Computed values

* α-aluminium oxide (R-3c, No. 167), Si replacing Al next to Mg replacing Al, charge -1, spin 1/2, about C1 symmetry, nucleus: O with 1 Si at 1.73 Å and 3 Al at 1.89 to 2.09 Å, 1.73 Å from the atom with the most spin: hybrid DFT (HSE06) (remark: this charge is never the stable one) ¹⁷O A-tensor eigenvalue of smallest magnitude -80.6 MHz, ¹⁷O principal hyperfine coupling constant (middle by magnitude) -81.1 MHz, principal component of A(¹⁷O) with the largest absolute value -102 MHz, A_iso^core(¹⁷O) 3.90 MHz
* monoclinic hafnium dioxide (P21/c, No. 14), S replacing O next to In replacing Hf, charge 0, spin 1/2, on the O site with 3 Hf at a mean 2.08 Å, about C1 symmetry, nucleus: O with 2 Hf at 2.06 to 2.07 Å, 1 In at 2.34 Å and 1 S at 2.36 Å, 2.36 Å from the atom with the most spin: hybrid DFT (HSE06) (remark: this charge is never the stable one) ¹⁷O A-tensor eigenvalue of smallest magnitude -5.57 MHz, ¹⁷O principal hyperfine coupling constant (middle by magnitude) -6.96 MHz, principal component of A(¹⁷O) with the largest absolute value -185 MHz, A_iso^core(¹⁷O) 51.5 MHz
* monoclinic ZrO2 (P21/c), Ru on Zr's site, charge -3, spin 1/2, about C1 symmetry, nucleus: O with 1 Ru at 2.06 Å and 3 Zr at 2.10 to 2.22 Å, 2.06 Å from the atom with the most spin: hybrid DFT (HSE06) (remark: this charge is never the stable one) ¹⁷O A-tensor eigenvalue of smallest magnitude -2.64 MHz, ¹⁷O principal hyperfine coupling constant (middle by magnitude) -4.12 MHz, principal component of A(¹⁷O) with the largest absolute value -22.6 MHz, A_iso^core(¹⁷O) 4.01 MHz